Calculated properties

PBEsol on r²SCAN+rVV10 geometries predicts that a vacuum-separated HfO₂ (001) slab containing 6 cation planes and constructed from the tetragonal structure (space group P42/nmc) (Miller indices referred to a 3.6 × 3.6 × 5.2 Å cell, 1 HCl adsorbed per 25 Å² surface cell on each side) (remark: not checked against measurements; the film left that phase as it relaxed, and what it became depends on the search) has a surface excess energy per unit area relative to the parent crystal and gaseous HCl at 0 K, averaged over both sides of 0.160 J/m², a total energy referenced to the bulk monoclinic (P21/c) crystal and isolated HCl molecules at T = 0 K of 177.2 meV per cation and an adsorption energy per HCl relative to the bare film (negative if favorable) of -2.037 eV.